[r2SCAN meta-GGA] Sc₁₁Ir₄Al₉ (Cmmm): reflectance (450 nm) = 51 %, reflectance (550 nm) = 51 %, reflectance (633 nm) = 54 %, reflectance (650 nm) = 55 %
[r2SCAN meta-GGA] Y₂Pt₄Ga₃Ge (P-4m2): reflectance (450 nm) = 43 %, reflectance (550 nm) = 57 %, reflectance (633 nm) = 59 %, reflectance (650 nm) = 59 %
[r2SCAN meta-GGA] Sc2OsTl (P4/mmm): reflectance (450 nm) = 49 %, reflectance (550 nm) = 53 %, reflectance (633 nm) = 57 %, reflectance (650 nm) = 57 %
[r2SCAN meta-GGA] Nb₄AuC₂S (P-6m2): reflectance (450 nm) = 49 %, reflectance (550 nm) = 52 %, reflectance (633 nm) = 57 %, reflectance (650 nm) = 59 %
[r2SCAN meta-GGA] Nb₁₂MoIn₃ (Pmmm): reflectance (450 nm) = 57 %, reflectance (550 nm) = 61 %, reflectance (633 nm) = 63 %, reflectance (650 nm) = 64 %
[r2SCAN meta-GGA] Zr3Ir2CuZnGa2 (Amm2): reflectance (450 nm) = 52 %, reflectance (550 nm) = 52 %, reflectance (633 nm) = 56 %, reflectance (650 nm) = 57 %
[r2SCAN meta-GGA] LaNiZnAl (R3m): reflectance (450 nm) = 48 %, reflectance (550 nm) = 50 %, reflectance (633 nm) = 58 %, reflectance (650 nm) = 58 %
[r2SCAN meta-GGA] Y3Cu2Au4 (C2/m): reflectance (450 nm) = 38 %, reflectance (550 nm) = 66 %, reflectance (633 nm) = 71 %, reflectance (650 nm) = 71 %
[r2SCAN meta-GGA] Ca2RhGe2 (C2/m): reflectance (450 nm) = 43 %, reflectance (550 nm) = 44 %, reflectance (633 nm) = 44 %, reflectance (650 nm) = 43 %
[r2SCAN meta-GGA] URh₂Ge₂ (I4/mmm): reflectance (450 nm) = 46 %, reflectance (550 nm) = 50 %, reflectance (633 nm) = 54 %, reflectance (650 nm) = 54 %
[r2SCAN meta-GGA] YZr2Co3 (P4/mmm): reflectance (450 nm) = 51 %, reflectance (550 nm) = 48 %, reflectance (633 nm) = 46 %, reflectance (650 nm) = 45 %
[r2SCAN meta-GGA] CuMnCr4S8 (F-43m): reflectance (450 nm) = 34 %, reflectance (550 nm) = 33 %, reflectance (633 nm) = 33 %, reflectance (650 nm) = 33 %
[r2SCAN meta-GGA] MgIrCuIn (F-43m): reflectance (450 nm) = 40 %, reflectance (550 nm) = 51 %, reflectance (633 nm) = 60 %, reflectance (650 nm) = 63 %
[r2SCAN meta-GGA] Mg₁₄ZnIn (P4/mmm): reflectance (450 nm) = 90 %, reflectance (550 nm) = 90 %, reflectance (633 nm) = 90 %, reflectance (650 nm) = 90 %
[r2SCAN meta-GGA] La₅B₂N₆ (C2/m): reflectance (450 nm) = 25 %, reflectance (550 nm) = 23 %, reflectance (633 nm) = 21 %, reflectance (650 nm) = 22 %
[r2SCAN meta-GGA] Au₄InSn₁₂ (Im-3): reflectance (450 nm) = 74 %, reflectance (550 nm) = 71 %, reflectance (633 nm) = 70 %, reflectance (650 nm) = 70 %